DFT results

Compound; Symmetry; Case; Method; Remark; Substitution energy E_sub [eV]
Ba2CuHgS4; P4/mmm; Se dopant on a S site (5-fold site), 1 in every 16 substituted; r²SCAN+SOC; doubtful: it includes the strain energy of another functional's geometry; 0.1
AuCuSnBi; P3m1; Sb substituting for Sn, 1 in 9; MACE-MPA-0 (machine-learned potential); -; 0.1
WMo2Si6; C222; Ga dopant on a Si site (next to 4 Mo, 5 Si and 1 W), 1 in every 24 substituted; LDA; doubtful: it includes the strain energy of another functional's geometry; 0.2
WMo3Se2Te6; P3m1; Sc dopant on a W site, 1 in every 4 substituted; rVV10; doubtful; -1.5
InGa2AsSb2; P3m1; Sn dopant on a Ga site (next to 3 As and 1 Sb), 1 in every 8 substituted; LDA; doubtful: it includes the strain energy of another functional's geometry; 0.6
MgZn3S2Se2; P3m1; In dopant on a Zn site (next to 4 Se), 1 in every 12 substituted; LDA; doubtful: it includes the strain energy of another functional's geometry; 1.6
sinoite (disilicon dinitride oxide); -; Al dopant on a Si site, 1 in every 12 substituted; MS2; doubtful: it includes the strain energy of another functional's geometry; 1.7
HfZrO4; Pban; Y substituting for Zr, 1 in 4; GGA-PBEsol; -; 2.2
Na3BiO4; P2/c; Sn dopant on a Bi site, 1 in every 4 substituted; AM05; doubtful: it includes the strain energy of another functional's geometry; -0.5
TiSSe; P-3m1; Cl dopant on a S site, 1 in every 8 substituted; rev-vdW-DF2; -; -0.5
InGaP2; Pmn21; Si substituting for Ga, under -2.25% of biaxial strain in the (001) plane, 1 in 8; SevenNet-l3i5 (machine-learned potential); -; 0.4
manganese monosulfide; R-3m; Se dopant on a S site, 1 in every 14 substituted; r²SCAN; doubtful: it includes the strain energy of another functional's geometry; 0.5
zirconium titanate; C2/m; Sb dopant on a Ti site, 1 in every 6 substituted; GGA-PBE; doubtful: it includes the strain energy of another functional's geometry; 7.5
Ba2Mn3As2O2; I-4m2; Ge dopant on an As site, 1 in every 8 substituted; GGA-PBE; doubtful: it includes the strain energy of another functional's geometry; 0.9
niobium subcarbide; P-3m1; Ti dopant on a Nb site, 1 in every 18 substituted; MACE-MPA-0 (machine-learned potential); -; -0.3
Ga5BP6; P3m1; S dopant on a P site (site 3 of 6), 1 in every 18 substituted; GGA-PBEsol; -; 0.4
Mg2AlIn; P2/m; Sn dopant on an Al site, 1 in every 8 substituted; PET-MAD-S 1.6 (machine-learned potential); -; -0.3
rutile-type iridium dioxide; -; Rh dopant on an Ir site, 1 in every 8 substituted; PET-OMat-S (machine-learned potential); -; -0.3
In2GaAl2As5; Cm; Si dopant on an As site (next to 1 Al and 3 In), 1 in every 15 substituted; MACE-MPA-0+D3(BJ) (machine-learned potential); -; 1.3
GeSi3C3Sn; P3m1; Ga dopant on a Si site (next to 1 C), 1 in every 12 substituted; GGA-PBE; doubtful; -0.1
rock-salt zirconium mononitride; -; C dopant on a N site, 1 in every 16 substituted; LDA; doubtful: it includes the strain energy of another functional's geometry; 2.3
LiCaP; P31m; Zn substituting for Li, 1 in 9; SevenNet-l3i5 (machine-learned potential); -; 0.6
WSeTe; -; Nb substituting for W in a sheet, 1 in 12; vdW-DF-cx; doubtful: it includes the strain energy of another functional's geometry; -1.2
Cu2Sb; P4/nmm; Ag substituting for Cu (12-fold site), under -1.5% of biaxial strain in the (001) plane, 1 in 16; GGA-PBE; -; 0.4